First-principles data

formula & symmetry & method & average volume per atom [Å3/atom] \\
\hline
AlVO3 & R-3, no. 148 & r²SCAN+U & 9 \\